Simulation summary

| formula | system | theory | remark | defect level (0/-1) above E$_V$ of 4H-SiC [eV] | defect level (0/-2) above E$_V$ of 4H-SiC [eV] |
|---|---|---|---|---|---|
| an O vacancy with added 2 H near the interface of SiO2 on 4H-SiC(11-20) | 0.6 Å into the amorphous SiO2 from interface 1 | HSE06 hybrid DFT | one site in one model; one charge is only metastable; the passivant doesn't stay bonded at the defect; this method missed its lab check | 4.26 | 3.82 |